We ran PBEsol on the band of the Si-B stretch of BH3 bonded to Si (mixed with the motion of the slab's own bonds; one mode per cell) at the reacting site after the step B2H6(g) → BH3* + BH3(g) (at an adatom and the nearest rest atom (bare Si and bare Si)) on clean Si(111)-2×2 with adatoms (1.5 nm² cell) (remark: not checked against measurements; the product may have lower forms; rough, from few k-points) and found that its infrared intensity (per cell, summed over both in-plane directions) is 3.8 km/mol. We ran PBEsol on the band of the bend of OH bonded to Si (mixed with the Si-O stretch of OH bonded to Si; 3 modes per cell) at the reacting site after the step O-H* + O-HfCl3* → (O)2HfCl2* + HCl (earlier: HfCl4 binds at O-H and loses Cl as HCl) on amorphous SiO2 surface carrying 4.1 × 10¹⁴ OH/cm² (1.5 nm² surface cell) (remark: not checked against measurements; one small patch, and a learned potential made the glass; the product may have lower forms; less sure, as it couples to atoms that were held; rough, from few k-points) and found that its infrared intensity (per cell, summed over both in-plane directions) is 1300 km/mol.